DFT results

When a surface Si atom (bonded to 3 Ge, and to Ti of the adsorbate; 0.1 Å above the adsorbate-free surface's top heavy atom) beside the adsorbed product of the step Si-H* + Ti(OiPr)4 → Si-Ti(OiPr)3* + iPrOH on dimerized (100) surface of Si0.5Ge0.5 with (2×1) periodicity and one hydrogen atom adsorbed on each dimer atom (coverage 0.82 per nm²) is calculated with r2SCAN+rVV10 (remark: one random arrangement of the alloy; the product may have lower forms), the shortest bond length Si-Ge is 2.40 Å, the longest bond length Si-Ge is 2.46 Å and the bond length Si-Ti (to the adsorbate) is 2.60 Å.